{"formula": "amorphous InGaZnO4 (cooled at 3 K/ps)", "case": "metal with a share of the trapped electrons at an O vacancy holding one H (charge -1; with two electrons trapped on metals)", "xc": "r2SCAN ΔSCF", "remark": "not checked against measurements; a learned potential made the glass; some sites may ionize in a larger cell; some sites include a lasting rearrangement of the glass; most sites are probably less stable than at charge +1", "1σ scatter in ΔEB(In 3d) over 16 sites where the atom is In [eV]": 0.19}
{"formula": "amorphous SiO2 with 4.1 F per nm²", "case": "etch step (*O)SiF3 + ClF3(g) → *OClF2 + SiF4(g) (ClF3 breaking the last Si-O back bond; once the site has reacted with 1 HF), at the Si that starts bonded to F at 1.56, F at 1.57, F at 1.57 and O at 1.61 Å, whose 1.61 Å bond breaks, 1.45 nm² cell", "xc": "HSE06-D3(BJ)//r2SCAN+rVV10", "remark": "not checked against measurements; a better way to the gas may need less; one patch of a glass that a learned potential made; one site of one small amorphous model; other bonds change too; the surface is metastable, as it has a lower form", "energy required to desorb the volatile reaction product [eV]": 0.35}